Computed values

[BEEF-vdW] TaNb4Ge3 (space group I4/mcm, tetragonal): average DOS within approximately ±0.4 eV of the Fermi level = 0.554 states/eV per atom
[r2SCAN+SOC] Ba2IrBiN (space group P4/mmm, tetragonal), Ru_Ir, 1 in 6: average DOS within approximately ±0.4 eV of the Fermi level = 0.418 states/eV per atom
[OFR2] V6SiC3 (space group P21/m), neutral V-on-Si antisite, 40-atom cell: average DOS within approximately ±0.4 eV of the Fermi level = 0.631 states/eV per atom
[HISS] ZrTiCu (space group P4/nmm, tetragonal), Ti-site vanadium, 1 in 8: average DOS within approximately ±0.4 eV of the Fermi level = 0.485 states/eV per atom